DFT results

At the GGA-PBEsol level, BaSrSbI (R3m) shows an orientationally averaged effective hole mass (harmonic average) of 0.561 m_e.